Compound; Symmetry; Method; Result
Re2GaC; R3m, No. 160; r²SCAN; "density 15.22 g/cm³; mean distance to the nearest neighbour 2.281 Å; lattice constant a 2.853 Å; lattice constant c 21.10 Å; mean distance from the Re site to its 3 nearest neighbours 2.141 Å"
Pb2MgI6; P-31m, No. 162; r²SCAN+D3(BJ); lowest optical phonon at the zone centre (negative if imaginary) 15.02 cm⁻¹
InSnS3; P-31m, No. 162; r²SCAN+rVV10; volume 24.6 Å³/atom
Al3GaS4Se2; Cm, No. 8; vdW-DF3-opt1; electron effective mass 0.42 m_e